Computed values

a-InGaZnO<sub>4</sub> model prepared by cooling at 3 K/ps, H atom (neighbours Zn at 1.65 Å (which has 3 O), Zn at 1.95 Å (5 O); nearest O at 2.69 and 2.78 Å) at an O vacancy holding one H (charge 0; as H on metal; the missing O was bonded to 1 In, 1 Ga and 1 Zn; nearest metals Ga at 2.0 Å, In at 2.0 Å, Zn at 2.1 Å, Zn at 2.8 Å and Ga at 3.0 Å) by r2SCAN meta-GGA (remark: not checked against measurements; a learned potential made the glass; it may ionize in a larger cell; this form is never the stable one in HSE06) -> isotropic hyperfine constant A<sub>iso</sub> of ¹H 150 MHz, weakest principal hyperfine coupling to the hydrogen-1 nucleus 147 MHz, principal ¹H hyperfine coupling constant of intermediate magnitude 148 MHz, ¹H hyperfine interaction along the principal axis of strongest coupling 155 MHz
Pt adatom on Ru(0001), adsorbed without reacting with the surface by RPBE (remark: the same calculation in r2SCAN+rVV10 missed its lab check) -> adatom binding energy E<sub>b</sub>, free-atom reference (positive = bound) 4.64 eV